- Pt₃Ag [R3̄m, #166], (112̄0) slab, 4.1 Å film: HISS (remark: doubtful: it includes the strain energy of another functional's geometry) specific surface energy 1.87 J m⁻²
- LiAgCl₂ [P4̄m2, #115]: hybrid DFT (HSE06) lattice parameter along the a axis 4.053 Å, lattice parameter c 5.831 Å
- Au₂Ni₃Sn₂ [R3̄m, #166]: hybrid DFT (HSE06) computed band gap 0.00 eV
- Ni₃InSn₂ [P6/mmm, #191], In-site Pb (Pb_{In}), 1 in 6: BEEF-vdW substitution energy E_sub 0.73 eV
- Zn₂PCl [I4̄2d, #122]: PBEsol+D3(BJ) volume per atom 20.7 Å^3/atom
- Ca₃MgNb₂N₆ [P1, #1]: MS1 volume per atom 15.4 Å^3/atom
- ordered Hg₀.₅Zn₀.₅S₀.₇₅Te₀.₂₅ [P3m1, #156], (112̄0) slab, 4.0 Å film: DFT (r2SCAN) computed band gap 2.36 eV
- bismuth niobate [I4₁/a, #88]: DFT (PBEsol) effective mass of electrons 0.97 m_e